{"formula": "rhombohedral ZnPdF6", "sg": "R-3", "case": "hole self-trapping", "xc": "DFT (r2SCAN)", "trapping energy E_trap [eV]": 0.36, "height of the level above the top of the valence band [eV]": 0.97, "lattice deformation energy [eV]": 0.61, "activation energy for hopping [eV]": 0.16}